Simulation summary

Calculations on CaAgCoF6 (Cc) with hybrid DFT (HSE06) yield a calculated least direct gap of 2.17 eV.
Calculations on V5O12 (C2) with hybrid DFT (HSE06) yield a calculated least direct gap of 2.03 eV.
Calculations on Na3Cr(AsO4)(CO3) (P21/m) with r²SCAN+U yield a calculated least direct gap of 1.83 eV.
With hybrid DFT (HSE06), we obtain for C13H9N3O6S2 (P-1) a calculated least direct gap of 2.41 eV and a calculated band gap with spin-orbit coupling of 2.38 eV.
Calculations on Rb2NiRhF6 (I4/mmm) with r²SCAN+U yield a calculated least direct gap of 1.21 eV.
With hybrid DFT (HSE06), we obtain for Rb3Tl3HgCl8 (R-3m) a calculated least direct gap of 4.00 eV, a calculated band gap with spin-orbit coupling of 3.80 eV and a calculated least direct gap with spin-orbit coupling of 3.99 eV.
With hybrid DFT (HSE06), we obtain for K2F3 (Imma) a calculated least direct gap of 2.97 eV.
Calculations on Ba3RuN3 (Cmcm) with hybrid DFT (HSE06) yield a calculated least direct gap of 0.33 eV.
Calculations on Li4Sr3P4 (Immm) with hybrid DFT (HSE06) yield a calculated least direct gap of 0.94 eV and a calculated band gap with spin-orbit coupling of 0.80 eV.
Calculations on C10H7Br2NO3S (P-1) with hybrid DFT (HSE06) yield a calculated least direct gap of 3.68 eV and a calculated band gap with spin-orbit coupling of 3.56 eV.
Calculations on C20H20Br4O8 (P-1) with hybrid DFT (HSE06) yield a calculated least direct gap of 2.25 eV and a calculated band gap with spin-orbit coupling of 2.25 eV.
Calculations on Ba3TaN3Cl2 (P63cm) with DFT (r2SCAN) yield a calculated least direct gap of 2.32 eV and a calculated band gap with spin-orbit coupling of 2.24 eV.